| crystal | theory | remark | p-type Schottky barrier [eV] |
|---|---|---|---|
| Al3Zr/a-HfO2 interface | r²SCAN with HSE06 band edges | a learned potential made the glass; doubtful | 4.418 |
| crystalline Nb3AlN4/a-HfO2 interface, with 4.5 O/nm² at the interface | r²SCAN with HSE06 band edges | a learned potential made the glass; doubtful | 3.353 |
| IrZr/a-Al2O3 interface | r²SCAN with HSE06 band edges | a learned potential made the glass; doubtful | 4.663 |
| OsZr/a-HfSiO4 interface | r²SCAN with HSE06 band edges | a learned potential made the glass; doubtful | 4.896 |
| crystalline CuNi/a-ZrO2 interface | r²SCAN with HSE06 band edges | a learned potential made the glass; doubtful | 3.232 |
| Ti3Mn/a-HfO2 interface | r²SCAN with HSE06 band edges | a learned potential made the glass; doubtful | 4.271 |
| crystalline NbN/a-HfO2 interface | r²SCAN with HSE06 band edges | a learned potential made the glass; doubtful | 4.271 |
| largely disordered Ba3Al/a-HfSiO4 interface, with 4.5 O/nm² at the interface | r²SCAN with HSE06 band edges | a learned potential made the glass; doubtful | 5.115 |